Computed values

Bi2CuO4 (I4cm), at 300 K | DFT (r2SCAN) | frequency below which heat is carried (50%): 40 cm-1 | frequency below which heat is carried (90%): 195 cm-1
tetragonal Sr₂ZnGe₂OS₆ (P4̄2₁m, No. 113), at 300 K | DFT (r2SCAN) | lattice thermal conductivity: 2.0 W/(m K) | isotopically pure lattice thermal conductivity: 2.0 W/(m K) | lattice thermal conductivity in 100 nm grains: 1.3 W/(m K) | lattice thermal diffusivity: 1.2 mm²/s | isochoric heat capacity: 1.59 MJ/(m³ K) | heat capacity weighted anharmonic linewidth percent of frequency: 2.4